First-principles data

LiLa2FeO6 in R-3, Ag substituting for Fe, 1 in 4
functional: r2SCAN
remark: not the ground state
total spin magnetic moment of the cell: 9 μ_B
largest on-site spin moment: 2.466 μ_B